First-principles data

[r²SCAN] InGaZnO4 in the amorphous state, O atom (bonded to 2 In and 1 Ga; 3.77 Å from the defect) at interstitial H (charge +1; as a hydroxyl; nearest metals Ga at 2.4 Å, Zn at 2.5 Å, In at 2.7 Å, Ga at 2.8 Å and In at 3.1 Å) (remark: such values missed their lab check; a learned potential made the glass; the sign means little, as η is near 1): ¹⁷O quadrupole coupling C_Q (eQV_zz/h) = 3.96 MHz, quadrupole asymmetry parameter η = 0.96